At the r2SCAN+rVV10 level, Pb₆BeI₁₄ [R3] shows a frequency of the lowest Γ-point optical mode of 20 cm-1 and a highest Γ-point phonon frequency including LO–TO splitting of 534 cm-1.
At the r2SCAN+rVV10 level, Na₂PtC₂ [P3̄m1] shows a frequency of the lowest Γ-point optical mode of 96 cm-1 and a highest Γ-point phonon frequency including LO–TO splitting of 1858 cm-1.
At the r2SCAN+rVV10 level, sulvanite-type copper vanadium selenide shows a frequency of the lowest Γ-point optical mode of 75 cm-1 and a highest Γ-point phonon frequency including LO–TO splitting of 353 cm-1.
At the r2SCAN+rVV10 level, CaThIr [Cmcm] shows a frequency of the lowest Γ-point optical mode of 20 cm-1 and a frequency of the highest optical mode at q = 0 neglecting LO–TO splitting of 192 cm-1.